First-principles data

Na4Al3Ge3O12Br (P-43n), at 600 K; DFT-r2SCAN; median phonon mean free path for heat conduction 43 nm; median group speed of heat-conducting phonon modes 2.5 km s⁻¹; median relaxation time of heat-carrying phonons 16 ps
ScInIrO6 (P-31c), at 300 K; DFT-r2SCAN; median phonon mean free path for heat conduction 64 nm; median group speed of heat-conducting phonon modes 2.9 km s⁻¹; median relaxation time of heat-carrying phonons 22 ps
Cu₂ZnO₄ (No. 141), T = 600 K; DFT-r2SCAN; median phonon mean free path for heat conduction 21 nm; median group speed of heat-conducting phonon modes 3.5 km s⁻¹; median relaxation time of heat-carrying phonons 6.4 ps
Ca₅Zr₃F₂₂ (No. 18), T = 300 K; DFT-r2SCAN; median phonon mean free path for heat conduction 9.1 nm; median group speed of heat-conducting phonon modes 2.5 km s⁻¹; median relaxation time of heat-carrying phonons 3.0 ps